According to PBEsol (partly with r2SCAN force constants) + T-matrix, a Ta dopant on a Ga site in corundum-type Ga2O3 (charge state +2) (remark: not checked against measurements; the defect's scattering is probably a little low; a charged defect's resonance can depend on the cell's size) has a minimum resonant phonon-scattering frequency, sharp or broad, from the phase shifts δ(ω) of 2.8 THz.
According to rev-vdW-DF2, the reaction Ni(tmeda)Cl2* → Ni(CH3N(CH2)CH2CH2N(CH3)CH3)Cl2* + H* on Al/Ni-terminated NiAl(110) (tmeda: tetramethylethylenediamine) (remark: this method puts whole depositions too far uphill) has a ΔE of reaction with adsorbates at infinite separation of -0.36 eV.
According to LAK on r2SCAN geometries, a Zn atom (bonded to 4 O; 2.64 Å from the defect) at interstitial H (charge -1; as a hydroxyl; nearest metals Zn at 2.4 Å, In at 2.5 Å, Zn at 2.6 Å, In at 2.7 Å and Zn at 2.7 Å) in a-In-Zn-O (cation ratio In:Zn = 1:2) (remark: such values missed their lab check; a learned potential made the glass; it may ionize in a larger cell; metals trap two of the electrons, and in HSE06 such forms are almost never as stable as charge +1) has a zinc-67 quadrupolar coupling C_Q of -17.4 MHz.
According to r2SCAN on HSE06 geometries, the complex formed by a Hf dopant on a Si site and a C dopant on a Si site in β-Si3N4 (charge -1, spin 1/2, about Cs symmetry, nucleus: N with 1 C at 1.46 Å and 2 Si at 1.74 to 1.78 Å, 1.46 Å from the atom with the most spin, mean of 2 alike) (remark: the sign means little, as η is near 1) has a quadrupolar coupling constant CQ for nitrogen-14 of -3.32 MHz.
At the RPBE//r2SCAN+rVV10 level, the reaction Cl(g) → Cl(surface) on Cl-covered Ir(100) at a coverage of 10.2 Cl atoms/nm², starting from the clean surface (surface area of 1.18 nm² per cell) (remark: r2SCAN+rVV10 missed its lab check) shows a mean differential reaction energy over the range from zero to this coverage of -2.43 eV.
According to transition-state theory with Eckart tunneling on ωB97M-V//ωB97X-D3(BJ), the gas-phase oxidative addition IrH(CO)3 + HI → IrH2I(CO)3 (remark: this method missed its lab check on rates; overstated, as the saddle lies below the reactants; may be far slower at low pressure) has a log10 of the ratio of reaction rate to collision rate at 100 °C in the high-pressure limit of -1.7, a log10 of the ratio of reaction rate to collision rate at 200 °C in the high-pressure limit of -2.2, a log10 of the ratio of reaction rate to collision rate at 300 °C in the high-pressure limit of -2.5 and a log10 of the ratio of reaction rate to collision rate at 400 °C in the high-pressure limit of -2.7.
According to DD-PBE0 on HSE06 geometries, a Co dopant on a B site in c-BN (charge 0, spin 1, about Cs symmetry, nucleus: N with 3 B at 1.51 to 1.55 Å and 1 Co at 1.77 Å, 1.77 Å from the atom with the most spin) has an isotropic hyperfine parameter A_iso of ¹⁴N of 0.93 MHz, a nitrogen-14 anisotropic hyperfine parameter (A∥ − a)/2 of -1.40 MHz and a spin density integrated over the atom's Voronoi cell of 0.018 electrons.
According to G0W0@ωB97X-D3(BJ)//ωB97X-D3(BJ), gaseous Ir(CO)(PH3) (name: carbonyl(phosphine)iridium) (remark: not checked against measurements) has a vertical ionization energy from occupied level 1 (counted from the HOMO, degenerate levels as one) of 7.4 eV, a vertical ionization energy from occupied level 2 (counted from the HOMO, degenerate levels as one) of 7.8 eV, a vertical ionization energy from occupied level 3 (counted from the HOMO, degenerate levels as one) of 8.2 eV, a vertical ionization energy from occupied level 4 (counted from the HOMO, degenerate levels as one) of 8.2 eV, a vertical ionization energy from occupied level 5 (counted from the HOMO, degenerate levels as one) of 8.6 eV and a vertical ionization energy from occupied level 6 (counted from the HOMO, degenerate levels as one) of 8.9 eV.
According to LAK on r2SCAN geometries, an O atom (bonded to 4 In; 3.77 Å from the defect) at interstitial H (charge -1; as a hydroxyl; nearest metals In at 2.5 Å, In at 2.6 Å, Ga at 2.6 Å, In at 2.6 Å and In at 2.8 Å) in amorphous In-Ga-Zn-O (In:Ga:Zn = 3:2:1) (remark: such values missed their lab check; a learned potential made the glass; it may ionize in a larger cell; metals trap two of the electrons, and in HSE06 such forms are almost never as stable as charge +1) has a ¹⁷O quadrupolar coupling constant C_Q of 1.59 MHz.
According to r2SCAN meta-GGA, the complex formed by a native Si interstitial and substitutional Bi in diamond cubic Si (total spin moment of 1 μB in the +2 charge state and 0 μB in the +1 charge state, with a metastable structure in the +1 charge state) (remark: one charge is never the lowest (negative U); it has rearranged away from the named sites; the pair isn't bound at some charges) has a configuration coordinate displacement ΔQ for the +2/+1 transition of 2.86 amu^½ Å and a largest shift in atomic position between the relaxed +2 and +1 charge states of 0.49 Å.
At the r2SCAN meta-GGA level, an O atom (bonded to 4 In; 3.28 Å from the defect) at an O vacancy with one H 4.3 Å away (charge -1; as H on metal; the missing O was bonded to 2 In and 1 Ga; the metals nearest to the vacant site are In at 1.8 Å, In at 2.0 Å, In at 2.2 Å, In at 2.3 Å and In at 3.8 Å) in a-In-Ga-O (cation ratio In:Ga = 2:1) (remark: such values missed their lab check; a learned potential made the glass; it may ionize in a larger cell; metals trap two of the electrons, and in HSE06 such forms are almost never as stable as charge +1; the sign means little, as η is near 1) shows a ¹⁷O quadrupolar coupling constant C_Q of 2.77 MHz and an asymmetry parameter η of the electric field gradient tensor of 0.90.
At the BEEF-vdW + harmonic transition-state theory on rescaled rev-vdW-DF2 geometries and vibrations level, sulfur ingress at the (100) face of rhodium (1.7 sulfur atoms per square nanometre, from its most stable site on the surface to its most stable site 2.15 to 4.3 Å down) (remark: not checked against measurements; the saddle leads to a state with a displaced host atom) shows a log₁₀ k (T = 200 °C, k in s⁻¹) of -34.6, a log₁₀ k (T = 300 °C, k in s⁻¹) of -26.3 and a log₁₀ k (T = 400 °C, k in s⁻¹) of -20.5.
According to BEEF-vdW on rescaled rev-vdW-DF2 geometries, N absorbed interstitially just under the (111) surface of Mo (least tightly bound of 3 adsorbed N per cell (5.8 per nm²), incorporated at its most favorable site up to 2.15 Å into the slab, with the others kept on the surface) (remark: the same calculation in rev-vdW-DF2 missed its lab check on pure metals) has a relative energy vs. surface N of 1.34 eV.
At the r2SCAN on HSE06 geometries level, the complex formed by a S dopant on an As site and a Ga-on-As antisite defect in zinc-blende GaAs (charge +1, spin 1, about Cs symmetry, nucleus: As with 4 Ga at 2.45 to 2.47 Å, 4.01 Å from the atom with the most spin, mean of 2 alike) (remark: the ground state is unsure) shows a ⁷⁵As NQCC of 16.7 MHz and a spin density integrated over the atom's Voronoi cell of 0.063 electrons.
According to PBEsol on HSE06 geometries, Mo on Zn's site in wurtzite ZnO (P63mc) (charge +3, spin 1/2, about Cs symmetry, nucleus: Mo with 5 O at 1.79 to 2.16 Å, part of the defect and with the most spin) (remark: not checked against measurements) has a CQ(⁹⁵Mo) of -4.93 MHz.
According to HSE06 hybrid DFT, the F_O defect in amorphous InGaZnO4 with a low mass density of 5.24 g cm⁻³ (O site, originally CN = 3 with r(O–Ga) = 1.80, 1.87 Å and r(O–Zn) = 1.95 Å) (remark: a learned potential made the glass; not checked against measurements; one site in one model; may include the glass's own relaxation) has a Fermi level, counted upwards from the conduction band minimum, at which the ion takes two electrons and parts into a neutral O vacancy and a distant ion (charge +1) of 0.31 eV.
According to r2SCAN+rVV10, Gd/Si co-doped HfO2 (12.5/6.25 cat.%, antipolar o-phase, Pbca) with 3.12% of its O sites vacant for charge balance (zero external stress, random alloy modelled by one Hf26Gd4Si2O62 SQS) has a Q_Bader(Gd), mean of 2.21 e, a Q_Bader(Hf), mean of 2.72 e, a Q_Bader(Si), mean of 3.31 e and a Q_Bader(O), mean of -1.39 e.
According to harmonic transition-state theory on optB88-vdW//rev-vdW-DF2, the reaction SiH3N(CH3)2* → SiH2N(CH3)2* + H* on Si-terminated C54-TiSi2(111) precovered with 10.3 Cl per nm² (1.36 nm² cell) (remark: the same calculation in rev-vdW-DF2 missed its lab check on clean surfaces' barriers; the layer has a lower arrangement that the search missed; the surface itself rearranges; counts from the reactant's rearranged layer; the top may be too high, as its layer is in a higher form than the reactant's; may include a further rebuilding of the surface; may be too fast, as any rise to the separated fragments isn't counted) has a log10 of the reactive sticking coefficient at 300 °C, neglecting site blocking by the layer of -14.2.
At the r2SCAN+rVV10 level, the etch step (*O)2SiF2 + HF(g) + NH3(g) → (*O)SiF3 + *OH + NH3(g) (HF breaking the Si-O back bond, with NH3 as the proton's relay; once the site has reacted with 1 HF) on α-cristobalite SiO2(101) with 4.9 ≡Si-OH per nm² (one OH per surface Si bearing it) (surface area of 1.63 nm² per cell) shows a ZPE correction to Ea (from the adsorbed state) of -0.09 eV, a zero-point vibrational energy correction to the TS energy, with separated reactants as the zero of energy of 0.17 eV and a ZPE(separated products) − ZPE(separated reactants) of 0.10 eV.
According to r2SCAN+rVV10, the etch step (*Ge)GeCl3 → *GeCl + GeCl2(g) (GeCl2 leaving; once the site has reacted with 2 HCl) on Ge(100)-(2×1):H with one H per dimer atom (simulation cell of 1.28 nm²) (remark: not checked against measurements; may include the relief of strain in an etched pit) has a reaction energy with the products still on the surface, before desorption of 0.53 eV.
According to RPBE//r2SCAN+rVV10, a neutral In atom on Si's site in Br/Si(001)-(2×1) (A = 2.36 nm² per surface cell) (remark: r2SCAN+rVV10 missed its lab check) has a segregation energy from the ninth to the sixth atomic layer, negative if favourable of -0.03 eV and an E_seg from the 9th to the 1st (top) atomic layer with that site's Br going to the gas as ½ Br2, negative if favorable of 0.14 eV.
According to rev-vdW-DF2, CH3CH2OH* → CH3CH2O* + H* on Ru(0001) already carrying 2.9 × 10¹⁴ CH2CHCH2/cm² (in-plane cell area 1.02 nm²) (remark: not checked against measurements) has a ΔE of reaction with adsorbates at infinite separation of -0.75 eV.
At the HSE06 on r2SCAN+rVV10 geometries level, a (001) superlattice of perovskite SrTiO3 and SrHfO3 (3 and 1 cation planes in turn, stress-free) (remark: not checked against measurements) shows an energy with respect to 0.75 SrTiO3 + 0.25 SrHfO3 in their perovskite phases of 46.5 meV per formula unit.
According to r2SCAN meta-GGA, the complex formed by an In vacancy defect and a S dopant on an As site in CuAu-I ordered InGaAs2 (In and Ga in alternate (001) planes (the real alloy is mostly random), charge -2, Cs symmetry, local vibrational mode: the only one) (remark: may lie within the host's longitudinal optical band) has a harmonic wavenumber of 276 cm-1, a harmonic vibrational frequency (64-site supercell, single k-point) of 281 cm-1 and a harmonic wavenumber ω for the ³⁴S-labeled defect (³⁴S replacing its own ³²S) of 271 cm-1.
At the HSE06 hybrid DFT level, Li on Al's site in InAl7N8 (Cm) (an ordered alloy, on the 2a site with 4 N neighbours at a mean 1.91 Å) (remark: a lower state may be missing; the host's gap may be too narrow) shows a (0/−1) CTL above the VBM of 0.87 eV, a (0/−1) CTL below the CBM of 3.67 eV, a (−1/−2) CTL above the VBM of 1.63 eV and a (−1/−2) CTL below the CBM of 2.91 eV.
According to PBEsol on HSE06 geometries, a Sn dopant on a P site in zinc-blende GaP (charge 0, spin 1/2, about C1 symmetry, nucleus: P with 4 Ga at 2.34 to 2.37 Å, 3.94 Å from the atom with the most spin) has a spin density integrated over the atom's Voronoi cell of 0.046 electrons.
According to r2SCAN ΔSCF on r2SCAN+rVV10 geometries, a C atom (bonded to 3 H and Si) of intact adsorbed SiMe3Cl on AlN(0001) with 3/4 ML of F (1 ML = one per top-layer Al atom) (adsorption density 1.00 nm⁻²) (remark: not checked against measurements; the slab has an unscreened polarization field; at best metastable, as a reacted form is lower; a bond of the surface opens) has a C 1s binding energy minus that of C bonded to 3 H and one Si in Si(CH3)3Cl gas of 0.59 eV, an initial-state contribution to the C 1s core-level binding-energy shift relative to C bonded to 3 H and Si in gaseous SiMe3Cl of 1.55 eV and a screening part of the carbon 1s chemical shift, ref. C bound to 3 H and Si in gaseous TMCS of -0.96 eV.
At the r2SCAN meta-GGA level, a Cu interstitial in tetragonal Ta4N3 (#139) (vacancy-ordered B1 superstructure) (remark: not checked against measurements; the ideal crystal is unstable in this method) shows a solution energy of Cu relative to bulk Cu of 3.44 eV.
According to PW6B95-D3(BJ)//ωB97X-D3(BJ), a reaction intermediate along the gas-phase insertion pathway from RhCl(CO)2 and GeH2 to Rh(GeH2Cl)(CO)2 (S = 0, old bonds retained and new bonds formed, not on the reaction path) (remark: not checked against measurements) has an enthalpy at 298 K with respect to the infinitely separated reactants of -219.0 kJ/mol.
At the DD-r2SCAN level, the complex formed by a Zn dopant on a Ga site and a Cd dopant on a Ga site in wurtzite GaN (#186) (total spin moment of 1 μB in the -1 charge state and 0 μB in the -2 charge state, with a metastable structure in the -2 charge state) (remark: the pair isn't bound at some charges; from an extrapolated curve; such barriers missed their lab check, and real ones can be far lower) shows a classical thermal barrier for hole capture from the 1D configuration-coordinate model, starting charge state -2 of 1.25 eV.
According to r2SCAN+rVV10, Pt(111) with 0.25 ML of adsorbed N (remark: the program warned about an electronic state; the added element's arrangement is assumed) has a work function of 5.9 eV.
According to HSE06 hybrid DFT, As on Cd's site in zinc-blende CdTe (F-43m) has a nearest-neighbour As–Te distance, charge state +1 of 2.73 Å, an off-center displacement of As (charge state +1) of 0.09 Å, a nearest-neighbour As–Te distance, charge state 0 of 2.74 Å, an off-center displacement of As (charge state 0) of 0.79 Å, a nearest-neighbour As–Cd distance, charge state -1 of 2.67 Å and an off-center displacement of As (charge state -1) of 1.04 Å.